crystal  symmetry  case  theory  CBM depth below vacuum [eV]
Ga4AlN2As3  R3m  (11-20) surface, 3.7 Å film  BEEF-vdW  3.65